First-principles data

Formula; Space group; Case; Functional; Remark; Result
NaLiRuF6; C2/c; -; r2SCAN; -; magnetisation μ_0M 0.21 T
orthorhombic ZnAuSr2; Amm2; -; r2SCAN; -; "interband ε_2 at 3 eV 3.9; interband ε_2 at 5 eV 3.9"
tetragonal Fe4NbTi5; P4/mmm; Fe-57 Mossbauer data; r2SCAN; -; mean isomer shift δ (vs. α-Fe) -0.28 mm/s
rhombohedral Co2Fe3; R-3m; -; r2SCAN; metallic, and in good metals electrons carry most of the heat; "bulk-to-shear modulus ratio 1.82; longitudinal sound velocity v_L 6.37 km/s; transverse acoustic velocity 3.59 km/s; average sound velocity 3.99 km/s; Debye temperature 527 K; minimum lattice contribution to the thermal conductivity 1.5 W m⁻¹ K⁻¹"
LaCu; Pnma; -; r2SCAN; -; "Bader partial charge averaged over La sites 1.08 e; Bader partial charge averaged over Cu sites -1.08 e"
NiSbO2Cl; P21/m; -; r2SCAN+U+rVV10; -; "magnitude of e²qQ/h at the Sb site 414 MHz; highest zero-field quadrupole resonance frequency of the Sb nuclei 122 MHz; V_zz(Cl) 10.9 ×10²¹ V/m²; quadrupole asymmetry parameter for chlorine 0.13; magnitude of e²qQ/h at the Cl site 21.5 MHz; highest zero-field quadrupole resonance frequency of the Cl nuclei 10.8 MHz"
tetragonal Li12Na2KRbSi4O16; I4/m; -; r2SCAN; -; "effective mass of conduction electrons within the a–b plane 0.54 m_e; effective electron mass in the c direction 0.57 m_e"
orthorhombic IrGa2BiO8; Cmmm; -; HSE06; -; computed E_g^dir 1.76 eV
orthorhombic Cu8Zr3; Pnma; -; r2SCAN; -; V/N 14.3 Å3/atom
tetragonal Ga4Rh3NiSr2; P-4m2; -; r2SCAN; -; heat of formation -0.63 eV/atom
Zr2Cu4Zn5; Fmmm; -; r2SCAN; -; V/N 15.2 Å3/atom
monoclinic Co2La3Si4; C2/m; -; r2SCAN; -; K_0 83 GPa